Simulation summary

At the B2GP-PLYP-D3(BJ)//ωB97X-D3(BJ) level, the gas-phase dissociative electron attachment e⁻ + Mg(tBu)2 → Mg(tBu) + tBu⁻ (remark: not checked against measurements) shows a 0 K thermochemical threshold energy of 2.04 eV.